[ωB97X-D3(BJ)] gas-phase ligand-exchange reaction TaH2F3 + SiH4 → TaH3F2 + SiH3F: reacting Ta-F bond length in reactant 1 = 1.87 Å, MBO of the reacting Ta–F bond in reactant 1 = 1.06, Hirshfeld atomic charge on tantalum in reactant 1 = 0.84 e, length of the reacting Si–H bond in the second reactant = 1.48 Å, Mayer bond order of the reacting Si-H bond in the second reactant = 0.96, Hirshfeld (stockholder) charge of silicon in the second reactant = 0.29 e
[r²SCAN] amorphous indium gallium zinc oxide with an atomic ratio of In:Ga:Zn = 3:2:1, In atom (bonded to 6 O at 2.07 to 2.46 Å), quenched, defect-free, sample ID 3 (remark: such values missed their lab check, which had only other elements; a learned potential made the glass): ¹¹⁵In quadrupolar coupling constant C_Q = 292 MHz, η_Q = 0.15
[r²SCAN on r²SCAN+rVV10 geometries] α-cristobalite SiO2(101) surface with 4.9 single silanol groups per nm², Si atom (in H5O3Si2; bonded to 3 H and Si) of the adsorbed product of the step O-SiH2(SiH3)* + O3 → O-SiH(SiH3)(OOOH)* (earlier: Si3H8 binds at O-H and loses SiH3 as SiH4), coverage = 0.61/nm2 (remark: the product may have lower forms): initial-state Bader charge of Si (no core hole) = 2.10 e, Si Bader charge (core-hole state, incl. hole charge) = 0.82 e, adsorbate Bader electron gain in the core-hole state (overstates charge transfer) = 0.09
[r²SCAN on HSE06 geometries] wurtzite GaN, complex of aluminum replacing gallium and magnesium replacing gallium (Al_Ga–Mg_Ga), charge 0, spin 1/2, about C1 symmetry, nucleus: Ga with 4 N at 1.91 to 1.96 Å, 1.91 Å from the atom with the most spin, the lower in isotropic coupling's size of 2 such (remark: may not be the lowest state of this charge; not fully relaxed; the cell is far too small for this state; the isotropic part lacks core polarization; in a test radical the isotropic part was over 25% off the all-electron value): ⁶⁹Ga isotropic hyperfine coupling = -26.8 MHz, ⁶⁹Ga anisotropic hyperfine parameter b (A∥ = a + 2b) = 1.04 MHz
[r²SCAN ΔSCF on r²SCAN+rVV10 geometries] Ge(100)(2×1) with 0.5 ML OH and 0.5 ML H paired on each dimer, with OH confined to one side of the row, C atom (in C8H25HfN4; bonded to 3 H and N; C-N 1.48 Å; one of 4 alike) of reacted Hf(NMe2)4 (turned into C8H26HfN4O (with H2O from the slab, on Ge and O)), coverage = 0.78/nm2 (remark: its lab check passed, but had no case like this; other products may be lower): C 1s binding energy (referenced to the vacuum level of the adsorbate-free surface, calibrated to one measured line) = 289.90 eV
[PBE0-D3(BJ)/SMD//B3LYP-D4] Si-O scission of Si(CH2CH2CF3)(OH)2-OSiH3 by H2O in pure water, modelling a low-k film or a silane-derived monolayer, extra explicit H2O: 3, medium: pure water, mechanism: associative (remark: this method missed its lab check; the change with temperature is unreliable): log10(k_Eyring/s⁻¹) per bond at 80 °C in pure water = -3.5, log10(k_Eyring/s⁻¹) per bond at 160 °C in pure water = -2.4
[r²SCAN on r²SCAN+rVV10 geometries] bare hexagonal La2O3(0001), C atom (bonded to O and Mo; one of 4 alike) of intact adsorbed Mo(CO)6, coverage 0.83 per nm² (remark: a bond of the surface opens): initial-state Bader charge of C (no core hole) = 0.84 e, range of initial-state C 1s core-level shifts among like atoms (max − min) = 0.36 eV
[rev-vdW-DF2] CH3CH(CH3)OH(ad) on a Mo(110) slab preloaded with 2.3 acac ligands per nm², 1.75 nm² cell, acac: acetylacetonate (remark: this method missed its lab check on clean surfaces; the layer has a lower arrangement that the search missed; the clean surface's cell may differ in width): weakening of adsorption relative to the clean surface (positive if weaker) = 0.41 eV